First-principles data

When In8As7P (F-43m) (ion: H, by: interstitial, charge: 1, directions: 1) is calculated with a search for hops corrected in HSE06 (with a learned potential, which alone relaxed some or all structures), the migration barrier for interstitial H⁺ along the easiest path, by HSE06 is 1.04 eV.